r2SCAN+rVV10 gives octafluorocyclobutane adsorbed on α-quartz SiO2(0001) with 9.7 geminal silanols per nm² (molecularly adsorbed at 0.70 per nm²) a minimum nonbonded F(ads)···Si(surf) distance of 3.23 Å.